DFT results

Calculations on AsPdS in Pca21, no. 29 with DFT (r2SCAN) yield a λ_dip (reflectance) of 460 nm and a reflectivity at the dip wavelength of 42 %.

With DFT (r2SCAN), we obtain for Ca2Ge4MgNi3 in P-4m2, no. 115 a λ_dip (reflectance) of 420 nm and a reflectivity at the dip wavelength of 32 %.

With DFT (r2SCAN), we obtain for S2TeTi2 in P21/m, no. 11 a λ_dip (reflectance) of 610 nm and a reflectivity at the dip wavelength of 34 %.

With DFT (r2SCAN), we obtain for Ga5La6Zn in Immm, no. 71 a λ_dip (reflectance) of 630 nm and a reflectivity at the dip wavelength of 58 %.

Calculations on As2PSn4 in I-42m, no. 121 with r2SCAN+rVV10 yield a λ_dip (reflectance) of 550 nm and a reflectivity at the dip wavelength of 45 %.

With DFT (r2SCAN), we obtain for CuLa2Pt in Amm2, no. 38 a λ_dip (reflectance) of 460 nm and a reflectivity at the dip wavelength of 38 %.

Calculations on SrYPt4 in F-43m with DFT (r2SCAN) yield a λ_dip (reflectance) of 490 nm and a reflectivity at the dip wavelength of 51 %.

With DFT (r2SCAN), we obtain for La2TaNbN5 in Cmc21 a λ_dip (reflectance) of 730 nm and a reflectivity at the dip wavelength of 19 %.

Calculations on ZrRu2Si2 in I4/mmm with DFT (r2SCAN) yield a λ_dip (reflectance) of 500 nm and a reflectivity at the dip wavelength of 41 %.

With r2SCAN+rVV10, we obtain for Mo2S4Te2W in P3m1, no. 156 a λ_dip (reflectance) of 400 nm and a reflectivity at the dip wavelength of 40 %.

Calculations on AuHfNbTi in P4mm, no. 99 with DFT (r2SCAN) yield a λ_dip (reflectance) of 400 nm and a reflectivity at the dip wavelength of 47 %.

Calculations on AuCuGa2Te4 in I-42m, no. 121 with r2SCAN+rVV10 yield a λ_dip (reflectance) of 630 nm and a reflectivity at the dip wavelength of 31 %.

With DFT (r2SCAN), we obtain for ScPd2Bi in Fm-3m a λ_dip (reflectance) of 460 nm and a reflectivity at the dip wavelength of 37 %.

With DFT (r2SCAN), we obtain for SrCaPd in P21/c a λ_dip (reflectance) of 400 nm and a reflectivity at the dip wavelength of 35 %.

Calculations on AgAu12Zn3 in P4/mmm, no. 123 with DFT (r2SCAN) yield a λ_dip (reflectance) of 510 nm and a reflectivity at the dip wavelength of 46 %.

Calculations on HfCuGeAs in P4/nmm with DFT (r2SCAN) yield a λ_dip (reflectance) of 600 nm and a reflectivity at the dip wavelength of 45 %.